Within PBEsol, a (110) slab of ordered PbSe₀.₂Te₀.₈ [I4/mmm, no. 139] (6.4 Å thin film) is found to have a mean distance to the nearest neighbour of 2.966 Å, a distance between the film's outermost nuclei of 3.317 Å and a shortest distance between two atoms of 2.787 Å.

ordered Li₂Se₀.₇₅S₀.₂₅ [Pm3̄m, no. 221] was studied in MACE-MPA-0 (machine-learned potential), where its energy of formation equals -1.28 eV per atom.

A (001) film of HfVGe (about 7 Å thick (on the ordered crystal's own axes)) was studied in PBEsol, where its work function equals 3.33 eV.

Within r2SCAN, silicon substituting for aluminum in ordered In₀.₂₅Ga₀.₂₅Al₀.₅N [P4̄2m, no. 111] (sublattice concentration 1/8) is found to have a lattice constant a of 4.554 Å, a lattice constant c of 4.575 Å, a mean distance from the doped site to its 4 nearest neighbours of 1.788 Å and a change in volume per atom of 0.197 %.

Within r2SCAN+rVV10, the (110) surface of SnS2 [I-42d] (8.7 Å film) is found to have a surface energy of 0.72 J/m².

Within PBEsol, a (112̄0) slab of C1 Sn1 Te1 Zn1 [R3m, no. 160] (3.8 Å thin film) is found to have a theoretical band gap of 1.30 eV.

A neutral H vacancy (site 2 of 3) in CsLiH4SO5 [Cm] (24-atom cell) was studied in HSE06@PBE, where its theoretical widest gap near the Fermi level equals 4.588 eV, its theoretical gap between filled and empty levels equals 1.089 eV, its net spin moment of the cell equals 1 μB and its largest spin moment on one atom equals 0.161 μB.

Within HSE06@PBE, a (100) slab of Ge1 Li2 Pb1 S4 [I4̄2m, no. 121] (9.7 Å thin film) is found to have a theoretical smallest direct gap of 2.870 eV.

Within PET-OMAD-S+D3(BJ) (machine-learned potential), Al2 Ga4 N5 P1 [C2, no. 5] is found to have a volume of 12.2 Å³ per atom.

Within PBE+D3(BJ), an isolated sheet of ordered GaSe₀.₅S₀.₅ [P6₃mc, no. 186] (2L) is found to have a cleavage energy of 0.30 J/m².

Within LDA, ScGaIn2O6 [R3] is found to have a mean electron mass of 0.30 electron masses.

Vanadium substituting for hafnium (site 2 of 2) in ordered Hf₀.₇₅Ti₀.₂₅N [P1̄, no. 2] (+1.5% biaxial strain in the (010) plane (cubic {110}), 1 in 12 substituted) was studied in revPBE (remark: doubtful), where its net spin moment of the cell equals 1.26 μB.